Simulation summary

MgB2F8 (C2/m), sheet, 1-layer by HSE12s -> CBM depth below vacuum 1.78 eV
CrSeBr (P3m1), sheet, thickness of 2 layers by rMS-RPBEl (remark: doubtful) -> CBM depth below vacuum 3.87 eV
(100)-oriented Al5P2Sb3 surface (I-4m2), 4.2 Å thick layer by HSE12s -> CBM depth below vacuum 3.65 eV
(11-20)-oriented InScSe2 surface (R-3m), 5.8 Å thick layer by HSE06 hybrid DFT -> CBM depth below vacuum 3.46 eV
Ga3PAs2, (010) film, film thickness ca. 10 Å, Miller–Bravais indices {10-10} in the underlying hexagonal lattice by HSE06 hybrid DFT -> CBM depth below vacuum 3.62 eV
(110)-oriented RhKCs2F6 surface (Fm-3m), 6.4 Å thick layer by r2SCAN meta-GGA -> CBM depth below vacuum 2.06 eV
CoI3 (R-3), sheet, thickness of 2 layers by HSE06 hybrid DFT -> CBM depth below vacuum 4.26 eV
(100)-oriented KGeF3 surface (P21/m), 13.5 Å thick layer by SOGGA -> CBM depth below vacuum 1.38 eV
(100)-oriented CaRb2Cl2I2 surface (I4/mmm), 13.3 Å thick layer by optB88-vdW -> CBM depth below vacuum 1.60 eV
TlInF3 (C2/m), (110) surface, 8.4 Å film by DFT-LDA -> CBM depth below vacuum 3.71 eV
(100)-oriented ScSeS surface (P-1), 14.9 Å thick layer by SOGGA -> CBM depth below vacuum 3.76 eV
(010)-oriented InHg2AgS4 surface (Cm), 10.3 Å thick layer by DFT-LDA -> CBM depth below vacuum 4.99 eV
(010)-oriented PbCsAs surface (R3m), 10.9 Å thick layer by HSE06 hybrid DFT -> CBM depth below vacuum 2.25 eV
Li4ZnN2 (R-3m), (11-20) surface, 7.2 Å film by r2SCAN meta-GGA -> CBM depth below vacuum 2.28 eV
(110)-oriented TaMg2N3 surface (C2/c), 9.9 Å thick layer by HSE06 hybrid DFT -> CBM depth below vacuum 1.95 eV
WO2F2, niobium-for-tungsten substitution (NbW) in a sheet, 25% Nb doping by r2SCAN meta-GGA -> CBM depth below vacuum 8.85 eV